First-principles data

Within optB88-vdW on rev-vdW-DF2 geometries, an ordered monolayer of the carboxylic acid C13H10O2 (R-COOH → RCOO* + ½ H2, R = biphenyl-4-yl) on Au(111) (clean surface) (3.43 molecules per nm², 1 per cell) (remark: not checked against measurements; noisy by about 0.05 eV; without the herringbone reconstruction) is found to have a substrate workfunction (WF) before SAM deposition of 5.49 eV.

Within r²SCAN on r²SCAN+rVV10 geometries, a Zr atom (in C9H24N3Zr; bonded to 3 N, and to 2 O of the surface) of the adsorbed product of the step O-H* + Zr(NEtMe)4 → O-Zr(NEtMe)3* + HNEtMe on Ta2O5 (amorphous, 4.7 surface OH per nm²) (coverage 0.79 per nm²) (remark: one small patch, and a learned potential made the glass; the surface is metastable, as it has a lower form; the product may have lower forms) is found to have a ground-state Bader charge of Zr of 2.42 e, an atoms-in-molecules (AIM) charge on Zr with the core vacancy present and its charge counted of 2.35 e and a Bader electrons gained by the adsorbate upon core-hole creation (overestimates the charge transfer) of 0.23.

Within r2SCAN, an O atom (bonded to 2 In and 1 Zn; to 3 In and 1 Zn without the defect; 2.78 Å from the defect) at an O vacancy (charge +2; the missing O was bonded to 1 In and 3 Zn; nearest metals Zn at 1.8 Å, Zn at 2.0 Å, In at 2.7 Å, Zn at 2.7 Å and In at 3.3 Å) in amorphous InZnO_x (In/Zn = 2/1) (remark: such values missed their lab check; a learned potential made the glass) is found to have an electric quadrupole coupling constant C_Q of the O-17 nucleus of -2.50 MHz and an EFG asymmetry parameter η of 0.84.

Be on a lattice site (Be_Si) in diamond cubic elemental silicon (Fd-3m) (charge -1, spin 1/2, about Cs symmetry, nucleus: Si with 4 Si at 2.36 to 2.37 Å, 2.36 Å from the atom with the most spin, mean of 2 alike) was studied in r²SCAN on HSE06 geometries (remark: probably depends on the cell's size; the isotropic part lacks core polarization), where its ²⁹Si isotropic hyperfine coupling constant equals -2.45 MHz and its silicon-29 dipolar hyperfine coupling constant (A∥ − A_iso)/2 equals -2.51 MHz.

H elimination from adsorbed Si3H8 to adsorbed SiH3SiH2SiH2 on Si-terminated IrSi(011) (lattice axes b < a < c) carrying 5.1 F/nm² (1.57 nm² cell) was studied in r²SCAN+rVV10//rev-vdW-DF2 (remark: not checked against measurements; an adsorbed state may be short-lived; it may split as it lands), where its reaction energy with each species adsorbed separately equals -1.80 eV.

Within LC-ωPBE-D3(BJ)/SMD//B3LYP-D4, aqueous Si-Ge scission with HF as the etching species (Si(GeH3)(OH)2-GeH3 cluster for SiGe) (no further explicit waters, etchant at 1 mol/L, direct path with no adduct) (remark: this method missed its lab check; the change with temperature is unreliable; ωB97M-V's barriers for Ge and SiGe are far above those from measured etch rates) is found to have a base-10 logarithm of the per-bond Eyring rate in s⁻¹ at 80 °C and an etchant concentration of 1 mol L⁻¹ of -11.7.

Within r²SCAN on HSE06 geometries, Ga on Hf's site next to W on Hf's site in HfZrO4 (Pc) (polar orthorhombic phase, Hf and Zr in alternate (001) planes, charge -1, spin 1, about C1 symmetry, nucleus: W with 7 O at 1.99 to 2.30 Å, part of the defect and with the most spin) is found to have a spin density integrated over the atom's Voronoi cell of 1.460 electrons.

The ligand transfer F* + BCl3 → Cl* + BFCl2, which hands Cl to a top Sc atom (originally bonded to 6 F) on ScF3(100) (6-fold coordinated site) (1.62 nm² cell) was studied in transition-state theory on r²SCAN+rVV10 (remark: this method missed its lab check on barriers; the products lie above the transition state), where its common logarithm of the elementary-step rate constant in s⁻¹ at 150 °C, referenced to the adsorbed state equals 9.9, its common logarithm of the elementary-step rate constant in s⁻¹ at 250 °C, referenced to the adsorbed state equals 10.5 and its common logarithm of the elementary-step rate constant in s⁻¹ at 350 °C, referenced to the adsorbed state equals 10.9.